Calculated properties

crystal & symmetry & system & functional & remark & result \\
\hline
AgAuGa2Te4 & I-4 & holes & r2SCAN+SOC & The undoped crystal's own electrons and holes change the coefficient by 10 μV/K or more up to 10¹⁸ per cm³ at 300 K, up to 10¹⁹ at 600 K and up to 10¹⁹ at 900 K, and the second set's often at heavier doping and lower temperature too. Those values, of which some even have their sign reversed, hang on the gap, and on giving electrons and holes the same relaxation time. r2SCAN usually makes a gap too narrow. HSE06 gives these bands a gap of 0.58 eV & highest power factor normalised by the relaxation time at 300 K 4.4 ×10¹⁰ W/(m K² s); highest power factor normalised by the relaxation time at 600 K 16 ×10¹⁰ W/(m K² s); highest power factor normalised by the relaxation time at 900 K 32 ×10¹⁰ W/(m K² s) \\
SrCoF$_{4}$ & I4$_{1}$/a & - & r2SCAN+U & without LO-TO splitting & maximum zone-center phonon frequency (no LO-TO splitting) 464 cm⁻¹ \\
SrCaSb & I4/mmm & - & HSE06+SOC & - & carrier concentration n = p in the undoped material at 300 K 6.4e+14 per cm³; carrier concentration n = p in the undoped material at 600 K 6.6e+17 per cm³; carrier concentration n = p in the undoped material at 900 K 8.9e+18 per cm³ \\
CrVAsO6 & P42nm & - & HSE06 & - & clamped-ion dielectric permittivity ε(∞) 5.60; optical refractive index 2.37; birefringence Δn 0.153; reflectance R (hν < E$_{g}$) 0.165; electronic contribution to the polarizability 12.4 Å³ per formula unit \\
AgCuIn$_{2}$Sn$_{2}$S$_{8}$ & Imm2 & - & r2SCAN & - & wavenumber of the most intense Raman band 330 cm⁻¹; percentage of the total Raman spectral area in the strongest line 18; Raman scattering efficiency S of the strongest mode 6100 ×10⁻⁹ per cm per sr; spectrally integrated Raman efficiency (all bands) 34000 ×10⁻⁹ per cm per sr; average electronic contribution to the dielectric constant 8.22 \\
MgB9N & R-3m & - & r2SCAN & - & dE_g/dT at 300 K -0.33 meV/K; zero-point renormalization of the band gap -185 meV; band gap renormalization at 300 K -242 meV; ΔE$_{g}$ (0 K → 300 K) -57 meV; average electronic contribution to the dielectric constant 6.90 \\
In$_{2}$AlP$_{3}$ & I$\bar{4}$m2 & T = 300 K & r2SCAN & - & cubic anharmonic force as a percentage of the harmonic force at classical thermal displacements 16; percentage contribution of four-phonon processes to the scattering of heat-carrying phonons 11; coherence contribution to lattice thermal conductivity in percent 0.00 \\
ZrPdSi & Pnma & - & r2SCAN+SOC & The undoped crystal's own electrons and holes change the coefficient by 10 μV/K or more up to 10²¹ per cm³ at 300 K, up to 10²¹ at 600 K and up to 10²¹ at 900 K, and the second set's often at heavier doping and lower temperature too. Those values, of which some even have their sign reversed, hang on the overlap, and on giving electrons and holes the same relaxation time. HSE06 gives these bands no gap & σ$_{a}$/τ (undoped, 300 K) 17 ×10¹⁸ per Ω m s; σ$_{a}$/τ (undoped, 600 K) 21 ×10¹⁸ per Ω m s; σ$_{a}$/τ (undoped, 900 K) 26 ×10¹⁸ per Ω m s; intrinsic electrical conductivity in the b direction divided by the relaxation time at 300 K 31 ×10¹⁸ per Ω m s; intrinsic electrical conductivity in the b direction divided by the relaxation time at 600 K 36 ×10¹⁸ per Ω m s; intrinsic electrical conductivity in the b direction divided by the relaxation time at 900 K 44 ×10¹⁸ per Ω m s \\
Ag$_{2}$NiGeS$_{4}$ & P1 & - & r2SCAN and PBEsol+U & - & total (electronic + ionic) dielectric constant 12.5 \\
CaMo$_{2}$O$_{4}$ & Pmmn & T = 600 K & r2SCAN+U & - & grain-interior phonon thermal conductivity parallel to a at 100 nm grain size 3.8 W/mK; single-grain lattice thermal conductivity κ$_{l}$ (b axis, 100 nm grain) 2.4 W/mK; κ$_{L}$ along c in a single 100 nm grain 5.6 W/mK \\
HgIn4As4Se & R3m & - & r2SCAN+rVV10 & may be too low, without LO-TO splitting & largest phonon frequency in the Brillouin zone 232 cm⁻¹ \\
YInSe$_{2}$ & R3m & - & r2SCAN+rVV10 & - & largest phonon frequency in the Brillouin zone 233 cm⁻¹; zone-center wavenumber ν$_{LO}$ of the highest longitudinal mode 232 cm⁻¹; arithmetic mean of the phonon frequencies 109 cm⁻¹; Debye temperature from the mean lattice vibrational frequency 209 K; widest gap in the phonon density of states 0 cm⁻¹; zero-point vibrational energy 20.3 meV/atom \\